First-principles data

formula  case  functional  remark  pre-reaction complex (PRC) formation energy from the free gas molecule and the empty glass host [eV]
amorphous Si3N4  reaction Si-N + H2S → Si-SH + H-N of one molecule with one Si-N bond, at one 1.65 Å bond picked as typical, with the attacked Si bonded to 4 N, and the leaving N to 2 Si at an angle of 129° to the bond  r2SCAN on r2SCAN+rVV10 geometries  not checked against measurements; a learned potential made the glass  4.44
a-SiCN:H with 39 at.% H (modeled as Si36N22C28H54)  reaction Si-C + NH3 → Si-NH2 + H-C of one molecule with one Si-C bond, at one 1.89 Å Si–C bond selected for a low-energy product, attacked Si coordinated by 1 H, 1 N and 2 C, leaving C by 1 H and 3 Si at 90°, 110° and 146° to that bond  r2SCAN on r2SCAN+rVV10 geometries  not checked against measurements; the glass is a bond-switching model  -0.26
Al2SiO5 (amorphous)  reaction Si-O + NH3 → Si-NH2 + H-O of one molecule with one Si-O bond, single site picked for low TS energy, d(Si–O) = 1.61 Å, attacked Si coordination 4 O, leaving O coordination 1 Si + 1 Al, ∠Si–O–Al = 122°  rev-vdW-DF2 on r2SCAN+rVV10 geometries  not checked against measurements; a learned potential made the glass; other bonds change too; the search is unsure in glasses with a metal  -0.62
amorphous SiOCN with 11% H (modelled as Si40O40N18C10H14)  reaction Si-C + NH3 → Si-NH2 + H-C of one molecule with one Si-C bond, at one 1.84 Å bond picked as typical, with the attacked Si bonded to 1 O and 3 C, and the leaving C to 2 H and 2 Si at angles of 105°, 109° and 114° to the bond  r2SCAN on r2SCAN+rVV10 geometries  not checked against measurements; the glass is a bond-switching model; other bonds change too  -0.40
GeS2 (amorphous)  reaction Ge-S + HF → Ge-F + H-S of one molecule with one Ge-S bond, one bond selected for low ETS, r = 2.25 Å, CN(attacked Ge) = 4 S, CN(leaving S) = 2 Ge, θ(Ge–S–Ge) = 104°  PBE0-D3(BJ) on r2SCAN+rVV10 geometries  not checked against measurements; a learned potential made the glass; other bonds change too; includes a lasting rearrangement of the glass  -0.02
organosilicate glass (SiCOH) with 25% of its bridges as Si-CH2-Si (Si32C16O48H32 model)  reaction Si-O + H2 → Si-H + H-O of one molecule with one Si-O bond, one representative site, d(Si–O) = 1.62 Å, ∠Si–O–Si = 138°, attacked Si bound to 3 O + 1 C, leaving O to 2 Si  r2SCAN+rVV10  not checked against measurements; the glass is a bond-switching model  -0.02
organosilicate glass (SiCOH) with one methyl group to each Si (modelled as Si22C22O33H66)  reaction Si-O + H2 → Si-H + H-O of one molecule with one Si-O bond, at one 1.64 Å bond picked as typical, with the attacked Si bonded to 2 O and 2 C, and the leaving O to 2 Si at an angle of 149° to the bond  rev-vdW-DF2 on r2SCAN+rVV10 geometries  not checked against measurements; the glass is a bond-switching model  0.04
Ta2O5 (amorphous)  reaction Ta-O + H2O → Ta-OH + H-O of one molecule with one Ta-O bond, one bond chosen as representative, 1.81 Å long, coordination 5 O at the attacked Ta and 2 Ta at the leaving O, angle at that O 141°  PBE0-D3(BJ) on r2SCAN+rVV10 geometries  not checked against measurements; a learned potential made the glass; other bonds change too; the search is unsure in glasses with a metal  -0.17
SiO2 (amorphous, Si:OH = 6:1, model formula Si36O75H6)  reaction Si-OH + H2 → Si-H + H2O of one molecule with one Si-OH bond, breaking one 1.6 Å bond picked to give a low-energy product, where the target Si has 4 bonds to O and the outgoing O has 1 to H and 1 to Si, meeting at 118°  rev-vdW-DF2 on r2SCAN+rVV10 geometries  not checked against measurements; the glass is a bond-switching model  -0.13
SiO2 (amorphous)  reaction Si-O + H2 → Si-H + H-O of one molecule with one Si-O bond, one bond selected for low ETS, r = 1.65 Å, CN(attacked Si) = 4 O, CN(leaving O) = 2 Si, θ(Si–O–Si) = 157°  PBE0-D3(BJ) on r2SCAN+rVV10 geometries  not checked against measurements; a learned potential made the glass  0.07
amorphous SiOₓ with x = 1.5 (modelled as Si44O66)  reaction Si-Si + H2O → Si-OH + H-Si of one molecule with one Si-Si bond, at one 2.31 Å bond picked as typical, with the attacked Si bonded to 1 O and 3 Si, and the leaving Si to 3 O and 1 Si at angles of 105°, 111° and 116° to the bond  rev-vdW-DF2 on r2SCAN+rVV10 geometries  not checked against measurements; the glass is a bond-switching model  -0.53
amorphous AlN  reaction Al-N + NH3 → Al-NH2 + H-N of one molecule with one Al-N bond, at one 1.84 Å bond picked as typical, with the attacked Al bonded to 4 N, and the leaving N to 4 Al at angles of 85°, 126° and 129° to the bond  r2SCAN+rVV10  not checked against measurements; a learned potential made the glass; other bonds change too; the search is unsure in glasses with a metal; includes a lasting rearrangement of the glass  2.24
amorphous hydrogenated silicon with 10 at.% hydrogen content (simulated as H12Si108)  reaction Si-H + H2O → Si-OH + H2 of one molecule with one Si-H bond, at one 1.5 Å bond picked for a low transition state, with the attacked Si bonded to H at 1.50, Si at 2.30, Si at 2.32 and Si at 2.32 Å, and the leaving H to 1 Si  PBE0-D3(BJ) on r2SCAN+rVV10 geometries  not checked against measurements; a learned potential made the glass; some cells of the glass have a lower form  -0.44
Ga2O3 (amorphous)  reaction Ga-O + H2O → Ga-OH + H-O of one molecule with one Ga-O bond, a single typical 1.84 Å bond between the attacked Ga (bound to 5 O) and the leaving O (bound to 3 Ga, angles to the bond 99° and 129°)  rev-vdW-DF2 on r2SCAN+rVV10 geometries  not checked against measurements; a learned potential made the glass; other bonds change too; the search is unsure in glasses with a metal  -0.66
fluorinated silicate glass (SiOF) containing 7 at.% F (Si36F8O68 cell)  reaction Si-O + H2O → Si-OH + H-O of one molecule with one Si-O bond, one bond chosen as representative, 1.62 Å long, coordination 4 O at the attacked Si and 2 Si at the leaving O, angle at that O 135°  r2SCAN on r2SCAN+rVV10 geometries  not checked against measurements; the glass is a bond-switching model  -0.30
amorphous Si30B8O72 (borosilicate glass, 4 B : 15 Si)  reaction Si-O + HF → Si-F + H-O of one molecule with one Si-O bond, one bond chosen as representative, 1.61 Å long, coordination 4 O at the attacked Si and 2 Si at the leaving O, angle at that O 148°  PBE0-D3(BJ) on r2SCAN+rVV10 geometries  not checked against measurements; the glass is a bond-switching model  -0.38
glassy SiO_x at x = 1.75 (Si40O70 structural model)  reaction Si-O + HF → Si-F + H-O of one molecule with one Si-O bond, at one Si–O bond (1.65 Å) chosen for its low-lying transition state, where the attacked Si has 3 O and 1 Si neighbors and the leaving O has 2 Si neighbors and a bond angle of 135°  rev-vdW-DF2 on r2SCAN+rVV10 geometries  not checked against measurements; the glass is a bond-switching model  -0.39
borophosphosilicate glass with three B and two P to 14 Si (modelled as Si28B6P4O75)  reaction B-O + HF → B-F + H-O of one molecule with one B-O bond, at one 1.36 Å bond picked for a low transition state, with the attacked B bonded to 3 O, and the leaving O to 1 B and 1 Si at an angle of 139° to the bond  r2SCAN+rVV10  not checked against measurements; the glass is a bond-switching model  -0.50
Na2Si2O5 (amorphous)  reaction Si-O + H2O → Si-OH + H-O of one molecule with one Si-O bond, breaking one 1.67 Å bond picked to give a low-energy product, where the target Si has 4 bonds to O and the outgoing O has 2 to Si and 1 to Na, the breaking one meeting the others at 92° and 150°  r2SCAN on r2SCAN+rVV10 geometries  not checked against measurements; a learned potential made the glass; other bonds change too; the search is unsure in glasses with a metal  0.01
hydrogenated a-SiC containing 42 atom % H (Si40C44H60 supercell)  reaction Si-CH3 + H2O → Si-OH + CH4 of one molecule with one Si-CH3 bond, at one 1.88 Å bond picked for a low transition state, with the attacked Si bonded to 2 C and 2 Si, and the leaving C to 3 H and 1 Si at angles of 108°, 109° and 114° to the bond  rev-vdW-DF2 on r2SCAN+rVV10 geometries  not checked against measurements; the glass is a bond-switching model  -0.05
CaMgSi2O6 (amorphous)  reaction Ca-O + H2O → Ca-OH + H-O of one molecule with one Ca-O bond, at one 2.24 Å bond picked for a low transition state, with the attacked Ca bonded to 5 O, and the leaving O to 1 Si, 1 Mg and 1 Ca at angles of 99° and 107° to the bond  r2SCAN on r2SCAN+rVV10 geometries  not checked against measurements; a learned potential made the glass; other bonds change too; the search is unsure in glasses with a metal  -0.60
MgSiO3 (amorphous)  reaction Si-O + NH3 → Si-NH2 + H-O of one molecule with one Si-O bond, for cleavage of one typical 1.62 Å bond between the Si under attack (bound to 4 O) and the departing O (bound to 1 Si and 3 Mg, at 80°, 128° and 139° to that bond)  PBE0-D3(BJ) on r2SCAN+rVV10 geometries  not checked against measurements; a learned potential made the glass; other bonds change too; the search is unsure in glasses with a metal; counted from a lower form of the glass  0.88
OSG (SiCOH) with two methyl groups per three Si atoms (modeled as Si27C18O45H54)  reaction Si-CH3 + HBr → Si-Br + CH4 of one molecule with one Si-CH3 bond, site selected for a low-lying product state, Si–C distance 1.85 Å, first shell of 3 O and 1 C for the attacked Si, 3 H and 1 Si for the leaving C, Si–C–neighbor angles 111°, 111°, 111°  rev-vdW-DF2 on r2SCAN+rVV10 geometries  not checked against measurements; the glass is a bond-switching model  -0.08
Si32P4O74 model of phosphosilicate glass with one phosphorus atom per eight silicon atoms  reaction Si-O + HF → Si-F + H-O of one molecule with one Si-O bond, one bond selected for low ETS, r = 1.63 Å, CN(attacked Si) = 4 O, CN(leaving O) = 2 Si, θ(Si–O–Si) = 127°  r2SCAN+rVV10  not checked against measurements; the glass is a bond-switching model  -0.46